First-principles data

With DFT (r2SCAN), we obtain for Sc2Ni4ZnGa3 (P-4m2) a formation energy from the elements of -0.48 eV atom⁻¹. Calculations on La3Ni (Cmcm) with DFT (r2SCAN) yield an average volume per atom of 30.9 Å³ per atom. Calculations on Cs3Pb2PaSe6 (C2/m) with r²SCAN+rVV10 yield an energy above the convex hull of 0.0 meV atom⁻¹, a cohesive energy Ec of 3.97 eV atom⁻¹, a crystallographic density Dx of 6.13 g/cc and an E_form (SOC) of -1.302 eV atom⁻¹. With DFT (r2SCAN), we obtain for CeRhSi3 (I4mm) a magnetization M of 0.00 μ_B/atom. Calculations on zircon (ZrSiO4) with DFT (r2SCAN) yield a Zr-site Vzz of 4.95 ×10²¹ V/m², a η of the EFG at Zr of 0.00, a modulus of the zirconium nuclear quadrupole coupling e²Qq/h of 21.1 MHz, a highest pure quadrupole resonance frequency of zirconium of 6.32 MHz, a Si-site Vzz of -2.17 ×10²¹ V/m² and a η of the EFG at Si of 0.00. Calculations on CsLiTcBr6 (P312) with r²SCAN+rVV10 yield an average volume of cesium atoms by Bader partitioning of 39.3 Å^3, an average volume of lithium atoms by Bader partitioning of 3.7 Å^3, an average volume of technetium atoms by Bader partitioning of 13.8 Å^3 and an average volume of bromine atoms by Bader partitioning of 37.4 Å^3. Calculations on Ca2Au4Ga3Sn (P-4m2) with DFT (r2SCAN) yield a lightness in the CIE L*a*b* color space of 85, a redness (a*) of -3, a yellowness (b*) of 10 and a CIELAB chroma C* of 10. Calculations on K3Mg2MnF9 (P-3m1) with r²SCAN+U yield a saturation magnetization of 0.29 T. Calculations on KYHP3O10 (P-1) with hybrid DFT (HSE06) yield a theoretical Eg^dir of 7.54 eV and a theoretical band gap with SOC of 7.47 eV. Calculations on Nb2Pt9Cu (P4/mmm) with DFT (r2SCAN) yield a theoretical band gap with SOC of 0.00 eV. With DFT (r2SCAN), we obtain for Mg8Pd2Si (C2/m) a formation energy from the elements of -0.31 eV atom⁻¹. With hybrid DFT (HSE06), we obtain for K3HTe (Pm-3m) a theoretical Eg^dir of 4.11 eV, a theoretical band gap with SOC of 3.66 eV and a theoretical minimum direct band gap with spin-orbit coupling of 3.87 eV. With r²SCAN+rVV10, we obtain for Na2Ce2NpS6 (C2/m) an electron DOS mass mde of 15 m_0, a 300 K effective density of conduction-band states NC of 1.5e+21 per cm³, an energy separation to the next conduction band of the same spin of 0.00 eV, an energy separation to the opposite-spin conduction band minimum of 0.70 eV, a mh* of 23 m_0 and a hole density-of-states effective mass of 11 m_0. With DFT (r2SCAN), we obtain for B8O (P21/m) an average volume per atom of 7.4 Å³ per atom. Calculations on Y3RhIr2ZnSn2 (Amm2) with DFT (r2SCAN) yield a theoretical energy band gap of 0.00 eV. Calculations on Li7Nb8O24 (P1) with hybrid DFT (HSE06) yield a magnitude of the largest O magnetic moment within atomic spheres of 0.72 μB.